Q: What does hybrid DFT (HSE06) give for silicon at the gallium position (SiGa) (site 1 of 2) in orthorhombic InGa₂As₃ (#20) (1 in 8)?
A: The theoretical maximum bandgap in the neighbourhood of the Fermi energy is 0.654 eV and the theoretical energy separation between the highest filled and lowest empty states is 0.000 eV.

Task: estimate the HISS result for the neutral indium vacancy (VIn) (site 1 of 2) in monoclinic In₂GaAl₄P₇ (#8) (28-atom cell) (remark: doubtful: the moment doesn't fit the electron count, so bands are partly filled on this k-mesh).
Answer: theoretical maximum bandgap in the neighbourhood of the Fermi energy 1.150 eV, theoretical energy separation between the highest filled and lowest empty states 0.000 eV, total magnetic moment per cell 2 μB and largest atomic spin magnetic moment 0.465 μB

Task: estimate the hybrid DFT (HSE06) result for iron at the vanadium position (Fe_V) in monoclinic VP₂O₇ (#15) (1 in 4) (remark: doubtful).
Answer: theoretical maximum bandgap in the neighbourhood of the Fermi energy 1.724 eV

Task: estimate the HISS result for barium at the lanthanum position (BaLa) in double perovskite NaLa₂RuO₆ (1 in 8) (remark: not the ground state; doubtful: the cells may be in different spin or electronic states, so their differences needn't come from the stated change).
Answer: theoretical maximum bandgap in the neighbourhood of the Fermi energy 1.207 eV and theoretical energy separation between the highest filled and lowest empty states 1.002 eV